First-principles data

Hf3Nb2Mo3C4 [P3m1, trigonal] | PET-OMAD-S (machine-learned potential) | heat of formation -0.2 eV/atom
MgZnGa2Al2O8 [Imm2, orthorhombic], neutral hydrogen interstitial defect (H_{i}), supercell size: 28 atoms, reference: pure elements | r²SCAN | E_f 2.9 eV
rock-salt ZnSe | HISS | B_0 84 GPa; vs observed: ZnSe (zincblende, F-43m): bulk modulus = 62 GPa (ultrasonic)
Cu5In [P-62m], (10-10) surface, 15.9 Å film | HISS (remark: doubtful: it includes the strain energy of another functional's geometry) | surface formation energy 1.5 J m-2
Ca2AsI [R-3m], (11-20) surface, 10.8 Å film | HISS+SOC | EA 2.3 eV
SnGe2Te6 [C2/c], (110) surface, 8.7 Å film | r²SCAN | E_vac − E_F 5.3 eV
La2Pt3Zn4In [P-4m2], neutral Zn-on-Pt antisite (8-fold site), 30-atom cell, from the pure elements | PET-MAD-S 1.6 (machine-learned potential) | E_f 1.0 eV
ScZr8, (001) film, about 9 Å thick, with Hf for the outermost Sc | rev-vdW-DF2 | E_vac − E_F 4.1 eV
Hf3Sn2S3Se7 [P3m1, trigonal], arsenic-on-sulfur substitution (AsS) (site 2 of 3), 1 out of 9 | r²SCAN+D3(BJ)-ATM | substitutional energy 2.9 eV
Sc2PdCu [Fm-3m, cubic], neutral copper vacancy (VCu), supercell size: 32 atoms, reference: pure elements | MS0 (remark: doubtful: it includes the strain energy of another functional's geometry) | E_f 1.0 eV
Pt3AuSb8 [R-3], Si substituting for Sb (next to 1 Au, 2 Pt and 1 Sb), 1 in 16 | MACE-MPA-0 (machine-learned potential) | substitutional energy 0.5 eV
LaZn3Al [I4mm, tetragonal], (100) surface plane, 6.5 Å thick film | vdW-DF-cx | electronic density of states near the Fermi level (within about 0.2 eV) 0.708 states/eV per atom
Li2ZnSi [F-43m] | SevenNet-l3i5 (machine-learned potential) | B_0 56 GPa
Mg6TiO8 [Fm-3m, cubic], antimony-on-magnesium substitution (SbMg), 1 out of 24 | HSE06 | calculated widest DOS gap near the Fermi level E_F 2.514 eV | maximum site-projected spin moment 0.385 μ_B
Ni3AuO [Pm-3m, cubic], nitrogen-on-oxygen substitution (NO), 1 out of 7 | r²SCAN | substitutional energy 0.6 eV
rock-salt NpTe, (110) surface plane, 6.5 Å thick film | PBEsol+SOC | electronic density of states near the Fermi level (within about 0.2 eV) 3.603 states/eV per atom | maximum site-projected spin moment 3.857 μ_B | maximum absolute site-resolved orbital moment m_orb 4.028 μ_B
Sr3Mg2In9 [C2/m, monoclinic], neutral magnesium vacancy (VMg), simulation box of 28 atoms | PBEsol | electronic density of states near the Fermi level (within about 0.4 eV) 0.392 states/eV per atom
ZrSeS [Imma, orthorhombic] | LDA | mean atomic volume 23 Å³ per atom
stannite-type Cu2CdGeTe4, tin-on-tellurium substitution (SnTe), 1 out of 16 | PBEsol (remark: doubtful) | substitutional energy 1.1 eV
Li5CuO4 [C2/m] | WC (remark: doubtful: it includes the strain energy of another functional's geometry) | heat of formation -1.6 eV/atom
Sc2Hf3N4 [P-3m1, trigonal] | rev-vdW-DF2 | electronic density of states near the Fermi level (within about 0.2 eV) 0.330 states/eV per atom
HfZr3Cl8 [Cm, monoclinic] | HSE06+D3(BJ) (remark: doubtful: it includes the strain energy of another functional's geometry) | ΔE_mix vs. Fmm2 ZrCl2 and Fmm2 HfCl2 -0.841 meV atom⁻¹
Ca5Ir3O12 [P-62m, hexagonal], phosphorus-on-oxygen substitution (PO) (5-fold site), 1 out of 24 | PBEsol | substitutional energy 5.8 eV
Hf2NiSi2 [C2/m], (010) surface, 3.8 Å film | PBEsol | E_vac − E_F 4.4 eV